We ran HSE06 (relaxed in HSE06) on interstitial hydrogen in low-density amorphous InGaZnO$_4$ (5.24 g/cm³) (averaged over sites) (remark: a learned potential made the glass; not checked against measurements; the RPA puts such levels lower in energy; some of its traps are shallow in r2SCAN, and may ionise in a larger cell) and found that its transition level (−1/+1) below E$_c$ is -0.38 eV and its depth of the ε(+1/-1) transition level below the CBM, after any downhill hop at each charge is -0.38 eV.